| crystal | space group | system | functional | volume [Å³/atom] |
|---|---|---|---|---|
| CsSnClI2 | Pmmm | -0.5% uniaxial strain along [010] | PBE+D3(BJ) | 41.5 |